Calculated properties

At the DFT-r2SCAN level, Pd<sub>3</sub>PtGe<sub>4</sub> in Pm shows a plasma frequency of 4.86 eV, a rms Fermi velocity of 7.58 ×10⁵ m/s, a resistivity times mean free path of 16.5 ×10⁻¹⁶ Ω m², a lowest plasma frequency of 4.32 eV, a highest plasma frequency of 5.11 eV and a resistivity times mean free path along best axis of 14.5 ×10⁻¹⁶ Ω m².
At the DFT-r2SCAN level, Mg15Ga in P-6m2 shows a plasma frequency of 5.70 eV, a rms Fermi velocity of 8.72 ×10⁵ m/s, a resistivity times mean free path of 14.0 ×10⁻¹⁶ Ω m², a lowest plasma frequency of 5.69 eV, a highest plasma frequency of 5.70 eV and a resistivity times mean free path along best axis of 13.9 ×10⁻¹⁶ Ω m².
At the DFT-r2SCAN level, Mg3In3Ga2 in C2/m shows a plasma frequency of 7.33 eV, a rms Fermi velocity of 11.2 ×10⁵ m/s, a resistivity times mean free path of 10.8 ×10⁻¹⁶ Ω m², a lowest plasma frequency of 6.73 eV, a highest plasma frequency of 7.79 eV and a resistivity times mean free path along best axis of 9.56 ×10⁻¹⁶ Ω m².
According to DFT-r2SCAN, Ca<sub>2</sub>NiZn<sub>4</sub>Ga<sub>3</sub> in P-4m2 has a plasma frequency of 5.07 eV, a rms Fermi velocity of 6.47 ×10⁵ m/s, a resistivity times mean free path of 13.3 ×10⁻¹⁶ Ω m², a lowest plasma frequency of 3.83 eV, a highest plasma frequency of 5.60 eV and a resistivity times mean free path along best axis of 10.9 ×10⁻¹⁶ Ω m².
At the DFT-r2SCAN level, Pt<sub>2</sub>AgZn<sub>2</sub> in P4/mbm shows a plasma frequency of 6.38 eV, a rms Fermi velocity of 9.90 ×10⁵ m/s, a resistivity times mean free path of 12.4 ×10⁻¹⁶ Ω m², a lowest plasma frequency of 5.88 eV, a highest plasma frequency of 7.27 eV and a resistivity times mean free path along best axis of 9.19 ×10⁻¹⁶ Ω m².
According to DFT-r2SCAN, La<sub>3</sub>FeSn in Pm-3m has a plasma frequency of 3.93 eV, a rms Fermi velocity of 6.10 ×10⁵ m/s and a resistivity times mean free path of 19.7 ×10⁻¹⁶ Ω m².
At the DFT-r2SCAN level, VMnCoRu in F-43m shows a plasma frequency of 2.48 eV, a rms Fermi velocity of 3.53 ×10⁵ m/s, a resistivity times mean free path of 30.8 ×10⁻¹⁶ Ω m² and a spin polarisation of current of 18 %.
At the DFT-r2SCAN level, Pd<sub>4</sub>PtAg<sub>5</sub> in P-1 shows a plasma frequency of 4.29 eV, a rms Fermi velocity of 4.63 ×10⁵ m/s, a resistivity times mean free path of 14.8 ×10⁻¹⁶ Ω m², a lowest plasma frequency of 3.71 eV, a highest plasma frequency of 4.68 eV and a resistivity times mean free path along best axis of 12.2 ×10⁻¹⁶ Ω m².